Simulation summary

We ran r2SCAN with a full core hole on an O atom (neighbours Ga at 1.93 Å (which has 5 O), Zn at 1.94 Å (4 O), Zn at 2.13 Å (5 O), In at 2.16 Å (6 O)) in amorphous InGaZnO$_4$ (defect-free, quenched sample 6, 1 eV broadening, energy scale calibrated to ZnO's measured peak) (remark: not checked against measurements; a learned potential made the glass) and found that its maximum cross-section σ$_{max}$ of the 1st of 3 O K-edge absorption peaks is 1.15 Mb, its O K-edge XAS intensity at the top of peak 2 of 3 (as a cross section) is 0.71 Mb and its photoabsorption cross-section σ at the 3rd of 3 O K-edge peaks is 0.57 Mb.